Computed values

formula  case  functional  remark  total energy minus that of 0.667 rutile TiO2 and 0.333 rutile GeO2 combined [meV per formula unit]
(001)-oriented TiO2/GeO2 superlattice in the rutile structure  2:1 cation layers per repeat, no external stress  r2SCAN+rVV10  not checked against measurements  73.0